Computed values

amorphous HfO2 with 6.7 OH per nm², after replacing 6.7 OH per nm² by F, reaction OH(surface) + HF(g) → F(surface) + H2O(g), 1.20 nm² cell
functional: HSE06//r²SCAN+rVV10
remark: not checked against measurements; a rebuilt layer, which a real surface needn't reach; one patch of a glass that a learned potential made
mean reaction energy between zero coverage and this coverage: -0.41 eV
coverage-averaged reaction energy, 5.0 nm⁻² → this coverage: -0.16 eV

polar orthorhombic (Pca21) Hf0.5Zr0.5O2 with La on 18.8% of the cation sites and compensating vacancies on 4.69% of the O sites, stress-free, one quasi-random Hf13Zr13La6O61 cell, single domain, axis 1 the long one and 3 along the polarization as counted from fluorite
functional: r²SCAN
remark: not checked against measurements; the polar phase is strongly distorted
stiffness tensor element c$_{44}$: 70 GPa
stiffness tensor element c$_{55}$: 59 GPa
stiffness tensor element c$_{66}$: 77 GPa

cubic intermetallic PtAl (P2$_{1}$3), chlorine substitutional on aluminum
functional: GGA-PBEsol
remark: not checked against measurements
formation energy relative to the most stable Cl site in the extreme Pt-rich limit, where a native defect has zero formation energy: 0.00 eV
formation energy relative to the most stable Cl site in the extreme Al-rich limit, where a native defect has zero formation energy: 2.79 eV
defect formation energy relative to the lowest-energy Cl site, with chemical potentials halfway between their extremes: 0.88 eV

(100) surface of β-ZrF$_{4}$ with one ZrF$_{4}$ unit added, reaction Zr* + 4 F* + 2 HNMe2(g) → ZrF2(NMe2)2(g) + 2 HF(g) at the added Zr atom (originally bonded to 6 F), A = 1.54 nm² per surface cell
functional: RPBE//r²SCAN+rVV10
remark: r2SCAN+rVV10 missed its lab check on which materials etch
total reaction energy per atom removed: 2.28 eV